Computed values

## monoclinic TiSn₂TaSe₈ in C2/m, neutral tin self-interstitial, 24-atom host supercell
r²SCAN+D3(BJ) results
DOS within ~0.4 eV of E_F: 0.347 states/eV per atom